Calculated properties

## AlI3/NiAl(100) (Al-terminated)
RPBE//rev-vdW-DF2 results
remark: the same calculation in rev-vdW-DF2 missed its lab check on binding energies; some starts fell apart, so it may be short-lived
harmonic Gibbs free energy of adsorption at 10 Pa and 200 °C: -0.53 eV
harmonic Gibbs free energy of adsorption at 10 Pa and 300 °C: -0.28 eV
harmonic Gibbs free energy of adsorption at 10 Pa and 400 °C: -0.03 eV